Calculated properties

compound & space group & theory & ΔE$_{f}$ [eV/atom] \\
\hline
PtS$_{4}$Ti & P2/m, no. 10 & r2SCAN+rVV10 & -0.97 \\